Calculated properties

| crystal | space group | functional | birefringence | index of refraction (n) | expt. |
|---|---|---|---|---|---|
| Be2LiF5 | C2221, orthorhombic | r²SCAN, of the electrons alone, at long wavelengths | 0.013 | 1.332 | - |
| AgYTe2 | P-421m, tetragonal | r²SCAN, of the electrons alone, at long wavelengths | 0.143 | 3.124 | - |
| ordered Rb0.5Li0.5Cl | P4/nmm, tetragonal | r²SCAN, of the electrons alone, at long wavelengths | 0.015 | 1.574 | - |
| BiBO3 | P21/c | HSE06, of the electrons alone, at long wavelengths | 0.091 | 1.986 | - |
| tin(II) oxide (SnO) | Pca21, orthorhombic | r²SCAN, of the electrons alone | 0.038 | 2.487 | SnO (P4/nmm): refractive index 2.78 (at 589 nm) |
| LuOAt | C2/m, monoclinic | r²SCAN, of the electrons alone | 0.184 | 2.159 | - |
| RbB2F7 | P-1, triclinic | r²SCAN, of the electrons alone, at long wavelengths | 0.016 | 1.358 | - |
| CaGeN2 | I-42d, tetragonal | r²SCAN, of the electrons alone, at long wavelengths | 0.081 | 2.281 | - |
| cubic disodium sulfide | - | r²SCAN, of the electrons alone, at long wavelengths | 0.000 | 1.790 | - |
| R-niobia | - | r²SCAN, of the electrons alone | 0.086 | 2.181 | Nb2O5 (B, C2/c): refractive index 2.64 (at 632.8 nm) |
| InTeBr | P21/c, monoclinic | r²SCAN, of the electrons alone, at long wavelengths | 0.393 | 2.413 | - |
| magnesium diazide (Mg(N3)2) | P-3m1, trigonal | r²SCAN, of the electrons alone, at long wavelengths | 0.384 | 1.590 | - |
| ThCaP2 | R-3m, rhombohedral | r²SCAN, of the electrons alone, at long wavelengths | 0.283 | 3.370 | - |
| ZrCl4 | C2/m | r²SCAN, of the electrons alone, at long wavelengths | 0.067 | 1.867 | - |
| ordered Hg0.5Cd0.5S | Ibam, orthorhombic | r²SCAN, of the electrons alone, at long wavelengths | 0.475 | 2.512 | - |
| Pb2NaSbTe4 | Cm, monoclinic | r²SCAN, of the electrons alone | 0.533 | 4.394 | - |